First-principles data

| formula | space group | theory | result |
|---|---|---|---|
| orthorhombic HfAgScS₄ | #74 | PET-OMat-S (machine-learned potential) | G_VRH 24.49 GPa; modulus of elasticity (Hill average) 65.78 GPa; maximum phonon frequency at Γ (simulation cell) 353.7 1/cm; Poisson's ratio ν_H in the Hill approximation 0.343; longitudinal wave speed c_L in a polycrystal 4.561 km/s; shear sound speed (polycrystalline) 2.228 km/s |
| orthorhombic YBaNO | #29 | SevenNet-0+D3(BJ) (machine-learned potential) | G_VRH 18.13 GPa; modulus of elasticity (Hill average) 49.89 GPa; Poisson's ratio ν_H in the Hill approximation 0.376; longitudinal wave speed c_L in a polycrystal 4.269 km/s; shear sound speed (polycrystalline) 1.905 km/s; Debye temperature from elastic constants 230.9 K |
| monoclinic AgScSrTe₃ | #11 | PET-OMat-S (machine-learned potential) | G_VRH 15.80 GPa; modulus of elasticity (Hill average) 41.11 GPa; Poisson's ratio ν_H in the Hill approximation 0.301; longitudinal wave speed c_L in a polycrystal 3.118 km/s; shear sound speed (polycrystalline) 1.663 km/s; Debye temperature from elastic constants 177.6 K |
| monoclinic FeCsI₂Br | #12 | r²SCAN | G_VRH 3.54 GPa; modulus of elasticity (Hill average) 9.22 GPa; maximum phonon frequency at Γ (simulation cell) 244.7 1/cm; largest atomic spin magnetic moment 3.481 Bohr magnetons; Poisson's ratio ν_H in the Hill approximation 0.303; longitudinal wave speed c_L in a polycrystal 1.752 km/s |
| triclinic Al₅Sc₃Y₁₆O₃₆ | #1 | MACE-MPA-0+D3(BJ) (machine-learned potential) | G_VRH 55.42 GPa; modulus of elasticity (Hill average) 143.8 GPa; maximum phonon frequency at Γ (simulation cell) 857.8 1/cm; ΔH_mix relative to Y₄Al₂O₉ (P21/c) and Y₄Sc₂O₉ (P21/c) 14.83 meV per atom; Poisson's ratio ν_H in the Hill approximation 0.297; longitudinal wave speed c_L in a polycrystal 6.573 km/s |
| orthorhombic CuMn₃O₄ | #69 | SevenNet-l3i5 (machine-learned potential) | G_VRH 17.64 GPa; modulus of elasticity (Hill average) 49.83 GPa; maximum phonon frequency at Γ (simulation cell) 452.2 1/cm; Poisson's ratio ν_H in the Hill approximation 0.412; longitudinal wave speed c_L in a polycrystal 4.949 km/s; shear sound speed (polycrystalline) 1.914 km/s |
| Cd4SeTe3 | Amm2 | r²SCAN | G_VRH 14.32 GPa; modulus of elasticity (Hill average) 38.66 GPa; Poisson's ratio ν_H in the Hill approximation 0.350; longitudinal wave speed c_L in a polycrystal 3.321 km/s; shear sound speed (polycrystalline) 1.595 km/s; Debye temperature from elastic constants 165.4 K |
| monoclinic Bi₂CaBaLi₂ | #12 | LC-ωPBE | G_VRH 29.33 GPa; modulus of elasticity (Hill average) 69.27 GPa; Poisson's ratio ν_H in the Hill approximation 0.181; longitudinal wave speed c_L in a polycrystal 3.574 km/s; shear sound speed (polycrystalline) 2.231 km/s; Debye temperature from elastic constants 239.3 K |
| SnGeSSe3 | P21/m | MACE-MPA-0+D3(BJ) (machine-learned potential) | G_VRH 18.38 GPa; modulus of elasticity (Hill average) 46.34 GPa; Poisson's ratio ν_H in the Hill approximation 0.261 |
| LaZnGa3 | P21/m | PET-OMat-S (machine-learned potential) | G_VRH 29.22 GPa; modulus of elasticity (Hill average) 75.60 GPa; Poisson's ratio ν_H in the Hill approximation 0.294; longitudinal wave speed c_L in a polycrystal 3.858 km/s; shear sound speed (polycrystalline) 2.085 km/s; Debye temperature from elastic constants 253.4 K |
| Sb2TeSe4 | C2/m | r2SCAN+D3(BJ) | G_VRH 8.95 GPa; modulus of elasticity (Hill average) 21.63 GPa; maximum phonon frequency at Γ (simulation cell) 239.5 1/cm; Poisson's ratio ν_H in the Hill approximation 0.209 |
| orthorhombic Pb₃Fe₂V | #65 | PET-OMat-S (machine-learned potential) | G_VRH 41.88 GPa; modulus of elasticity (Hill average) 100.5 GPa; maximum phonon frequency at Γ (simulation cell) 256.7 1/cm; Poisson's ratio ν_H in the Hill approximation 0.200; longitudinal wave speed c_L in a polycrystal 3.263 km/s; shear sound speed (polycrystalline) 1.998 km/s |